First-principles data

## HfN₅Y₄ (110) (space group I4/m, no. 87), 21.3-Å-thick slab
DFT (r2SCAN) results
surface energy: 1.9 J/m²

## LaNbO₄ (101) (space group I4₁/a, no. 88), 9.7-Å-thick slab
r2SCAN+rVV10+SOC results
remark: doubtful: it includes the strain energy of another functional's geometry
surface energy: 1.2 J/m²

## FePt5 (space group P-62m), (10-10) surface, 12.4 Å film
hybrid DFT (HSE06) results
remark: doubtful: it includes the strain energy of another functional's geometry
surface energy: 2.1 J/m²

## Mn5Fe (space group Cmmm), (010) surface, 10.6 Å film
MACE-MPA-0 (machine-learned potential) results
surface energy: 2.6 J/m²

## Fr₂Se (110) (space group Fm3̄m, no. 225), 8.9-Å-thick slab
GAM results
surface energy: 0.2 J/m²

## AlCu₂LaMg (100) (space group I4̄m2, no. 119), 6.2-Å-thick slab
TM results
remark: doubtful: it includes the strain energy of another functional's geometry
surface energy: 1.3 J/m²

## Hf2Nb2Zn (space group I4/mmm), (110) surface, 7.0 Å film
optPBE-vdW results
surface energy: 1.9 J/m²

## Ba₃Ga₂Pt₇ (100) (space group C2/m, no. 12), 4.6-Å-thick slab
SOGGA results
remark: doubtful: it includes the strain energy of another functional's geometry
surface energy: 1.2 J/m²

## AuInSn₂ (112̄0) (space group R3m, no. 160), 6.5-Å-thick slab
DFT-PBEsol results
surface energy: 0.4 J/m²

## MoNi₂Zn (110) (space group P4/mmm, no. 123), 5.6-Å-thick slab
DFT (LDA) results
remark: doubtful: it includes the strain energy of another functional's geometry
surface energy: 2.7 J/m²

## Al₂Ga₃N₂P₃ (010) (space group Cm, no. 8), 3.6-Å-thick slab
hybrid DFT (HSE06) results
surface energy: 0.6 J/m²

## Cu₄Pt₅W (101) (space group P4/mmm, no. 123), 10.9-Å-thick slab
DFT-PBEsol results
surface energy: 2.3 J/m²